Calculated properties

Cd2O4Sn (Pbam, no. 55), Br_O (5-fold site), 6.25% Br; r²SCAN; cell parameter a 5.627 Å; lattice parameter b 10.57 Å; c 3.235 Å; doped-site bond distance d_avg, averaged over the 5 nearest neighbours 2.695 Å; relative change in volume per atom 8.304 %
BaCuSe3Sn, thin (001)-oriented layer, about 9 Å thick (on the ordered crystal's own axes); PBEsol; cell parameter a 4.133 Å; lattice parameter b 8.808 Å; average distance from each atom to its closest neighbor 2.663 Å; geometric thickness (center to center of the outermost atoms) 6.197 Å
Ga2Ta3Zr (Fmm2, no. 42), Sn_Ta (next to 4 Ga, 8 Ta and 3 Zr), 1 in 18; r²SCAN; cell parameter a 5.161 Å; lattice parameter b 9.144 Å; c 8.958 Å; doped-site bond distance d_avg, averaged over the 15 nearest neighbours 3.159 Å; relative change in volume per atom 0.791 %
monoclinic O3Y2 (C2/m, no. 12), Sr_Y (site 2 of 3), 1 in 12; HSE06; cell parameter a 14.01 Å; lattice parameter b 3.546 Å; c 8.639 Å; doped-site bond distance d_avg, averaged over the 7 nearest neighbours 2.542 Å; relative change in volume per atom 2.473 %
AgAl2Ni3 (P4/mmm, no. 123); r²SCAN; cell parameter a 2.836 Å; c 9.245 Å; crystallographic density Dx 7.546 g/cc; average distance from each atom to its closest neighbor 2.476 Å; average distance from Ag to its 14 nearest neighbors 2.804 Å
Ag2AuIn (Fm-3m); r²SCAN; cell parameter a 6.658 Å; crystallographic density Dx 11.87 g/cc; average distance from each atom to its closest neighbor 2.883 Å; average distance from Ag to its 8 nearest neighbors 2.883 Å
LiNbO3-type MgTiO3 (R3c), Sc substituting for Ti, 1 in 8; r²SCAN; cell parameter a 5.090 Å; c 13.82 Å; doped-site bond distance d_avg, averaged over the 3 nearest neighbours 2.033 Å; relative change in volume per atom 1.376 %
CaHf4S8 (R-3m, no. 166); PBEsol; cell parameter a 7.120 Å; c 19.83 Å